Simulation summary

a-InGaZnO (In:Ga:Zn = 3:1:2), O atom (bonded to 1 Ga and 3 Zn; 3.91 Å from the defect) at an O vacancy (charge 0; the missing O was bonded to 3 In; nearest metals In at 1.9 Å, In at 1.9 Å, In at 2.3 Å, Zn at 3.5 Å and Zn at 3.5 Å) / HSE06 on r2SCAN geometries (remark: such values missed their lab check; a learned potential made the glass) / quadrupole coupling C_Q of ¹⁷O: -3.38 MHz